Calculated properties

* HfW2AlN4 (P3m1): r²SCAN+SOC E_form -0.7 eV/atom
* NiIr3 (Pm-3m): MN15-L (remark: doubtful) electronic density of states near the Fermi level (within about 0.2 eV) 0.815 states/eV per atom
* HfZrS3Te (P3m1): optB86b-vdW electronic density of states near the Fermi level (within about 0.2 eV) 0.262 states/eV per atom
* NbZn2Si (P4/mmm): optB86b-vdW electronic density of states near the Fermi level (within about 0.2 eV) 0.526 states/eV per atom, mean Fermi velocity ⟨vF⟩ 5.129 10⁵ m/s